At the LDA level, Sc2GaAlO6 (scandium gallium aluminum oxide) (space group P-6m2, hexagonal) (pressure: 12 GPa) shows a ΔV/V_0 of -4.887 %.
At the PBEsol level, Y2SrTiO6 (yttrium strontium titanium oxide) (space group R32, rhombohedral) (pressure: 2 GPa) shows a ΔV/V_0 of -2.002 %.
According to LDA, SrPd2As2 (space group I4/mmm) (at 2 GPa) has a ΔV/V_0 of -1.899 %.
At the r2SCAN level, D023 ZrAl3 (space group I4/mmm) (at 2 GPa) shows a ΔV/V_0 of -1.729 %.
According to PBE, RuMo4 intermetallic (space group I4/mmm, tetragonal) (pressure: 3 GPa) has a ΔV/V_0 of -1.142 %.
At the PBE+D3(BJ) level, Ga4TeSe3 (space group P3m1, trigonal) (pressure: 1 GPa) shows a ΔV/V_0 of -3.062 %.
At the PBE level, La2FeAlO6 (lanthanum iron aluminum oxide) (space group P4/mmm, tetragonal) (pressure: 6 GPa) shows a ΔV/V_0 of -2.907 %.
At the r2SCAN level, MgZnGeSb2 (space group P-6m2, hexagonal) (pressure: 1.5 GPa) shows a ΔV/V_0 of -3.442 %.
At the PBEsol level, K2NaBiF6 (potassium sodium bismuth fluoride) (space group P4/mmm, tetragonal) (pressure: 6 GPa) shows a ΔV/V_0 of -11.74 %.
According to PBE, ZrTi3O8 (zirconium titanium oxide) (space group P-4m2, tetragonal) (pressure: 4 GPa) has a ΔV/V_0 of -2.230 %.
According to r2SCAN, Ba3TaTi2O9 (barium tantalum titanium oxide) (space group P4/mmm, tetragonal) (pressure: 9 GPa) has a ΔV/V_0 of -4.517 %.
According to PBE+D3(BJ), W2SSe3 (space group P-3m1) (at 0.5 GPa) has a ΔV/V_0 of -0.934 %.
According to PBEsol, layered perovskite Li2La2Ti3O10 (pressure: 12 GPa) has a ΔV/V_0 of -9.264 %.
At the PBE level, LiBS2 (space group R3m, rhombohedral) (pressure: 8 GPa) shows a ΔV/V_0 of -10.15 %.
According to PBEsol, NaLiNb2O6 (sodium lithium niobium oxide) (space group R3, rhombohedral) (pressure: 3 GPa) has a ΔV/V_0 of -2.572 %.
According to PBEsol, Ru6Ir intermetallic (space group P-3m1, trigonal) (pressure: 1.5 GPa) has a ΔV/V_0 of -0.412 %.
According to PBEsol, MnFeNi6 (space group P4/mmm) (at 2.5 GPa) has a ΔV/V_0 of -1.152 %.
According to PBEsol, Rb4PCl (space group P-6m2, hexagonal) (pressure: 0.5 GPa) has a ΔV/V_0 of -3.768 %.
According to PBEsol, K3NaS2O8 (space group P-3m1) (at 10 GPa) has a ΔV/V_0 of -16.23 %.
According to rev-vdW-DF2, Mn2PBr (space group R3m, rhombohedral) (pressure: 3 GPa) has a ΔV/V_0 of -7.484 %.
At the rev-vdW-DF2 level, ReSSe (space group P63mc, hexagonal) (pressure: 2 GPa) shows a ΔV/V_0 of -3.581 %.
At the PBE level, GePb3 (space group P-4m2) (at 3 GPa) shows a ΔV/V_0 of -7.995 %.
At the PBE level, La2FeTiO6 (lanthanum iron titanium oxide) (space group P4/mmm, tetragonal) (pressure: 6 GPa) shows a ΔV/V_0 of -3.291 %.
According to rev-vdW-DF2, Si7C6Ge (space group R3m) (at 4 GPa) has a ΔV/V_0 of -5.233 %.
According to PBEsol, hexagonal Pd2Si (pressure: 2.5 GPa) has a ΔV/V_0 of -1.202 %.
At the PBEsol level, RuNiSi4 (space group R-3m) (at 12 GPa) shows a ΔV/V_0 of -6.082 %.
According to rev-vdW-DF2, Pb2NiN2 (lead nickel nitride) (space group I4/mmm, tetragonal) (pressure: 8 GPa) has a ΔV/V_0 of -11.73 %.
According to r2SCAN+D3(BJ), Hf3Ta2Se8Te2 (space group P3m1, trigonal) (pressure: 1 GPa) has a ΔV/V_0 of -2.845 %.
According to PBE+D3(BJ), HfSn3S7Se (space group P3m1) (at 4.5 GPa) has a ΔV/V_0 of -9.428 %.
At the PBE level, Nb4Pd3P8 (niobium palladium phosphide) (space group P-4m2, tetragonal) (pressure: 3 GPa) shows a ΔV/V_0 of -1.789 %.
At the PBE level, VWO5 (vanadium tungsten oxide) (space group I4mm, tetragonal) (pressure: 3 GPa) shows a ΔV/V_0 of -2.256 %.
At the PBE level, LaPdInO4 (lanthanum palladium indium oxide) (space group I4mm, tetragonal) (pressure: 4 GPa) shows a ΔV/V_0 of -2.967 %.